DFT results

crystal & system & functional & remark & calculated mean energy of the majority-spin Re d level in the gap above the valence band edge [eV] & calculated onset of the majority-spin Re d-derived gap states above the VBM [eV] & calculated upper edge of the majority-spin rhenium d level in the band gap above the valence-band maximum [eV] & filling fraction of the majority-spin Re d state in the bandgap [%] & PDOS weight on Re of the majority-spin Re-d in-gap state [%] \\
\hline
C2/m β-Ga₂O₃ with 8.33% Re-for-Ga substitution (3.2×10²¹ dopants per cm³) & neutral dopants periodically arranged on sites with 6-fold oxygen coordination, undoped lattice constants from r2SCAN, SOC omitted & TASK on r²SCAN geometries & not checked against measurements & 3.06 & 2.79 & 3.37 & 100 & 79 \\